Q: What does DFT-HSE06 give for a Cr(Hf) center in monoclinic HfO2 (space group P21/c, No. 14) (charge +1, spin 1/2, about C1 symmetry, nucleus: Hf with 7 O at 2.02 to 2.25 Å, 3.1 Å from the atom with the most spin) (remark: hardly checked against measurements for such a metal; the isotropic part lacks core polarization)?
A: The ¹⁷⁷Hf A-tensor eigenvalue of smallest magnitude is 29.3 MHz, the intermediate-magnitude principal value of the ¹⁷⁷Hf hyperfine tensor is 30.4 MHz and the largest-magnitude principal value of the ¹⁷⁷Hf hyperfine tensor is 35.4 MHz.